Computed values

transition-state theory on HSE06-D3(BJ)//r²SCAN+rVV10 gives the reaction iPrOH → OiPr* + H* (by O-H scission, opening one of the surface's Si-O bonds; iPrOH = isopropanol) on a-SiO2 (4.1 OH/nm²) (1.45 nm² supercell, gas pressure 10 Pa) (remark: r2SCAN+rVV10 missed its lab check on sticking probabilities; a higher saddle may lie on the way; a lower path may exist; one patch of a glass that a learned potential made; the slab has a lower form; with estimated vibrations) an Arrhenius activation energy Ea with the adsorbed state as initial state, T = 250 °C of 1.40 eV, a log10 of the rate constant from the adsorbed state in s⁻¹ at 250 °C of -0.6, a log10 of the reverse rate constant in s⁻¹ at 250 °C of 1.7 and a log10 of the site-normalized forward reaction rate in s⁻¹ at 250 °C, treating the reaction as irreversible of -3.6.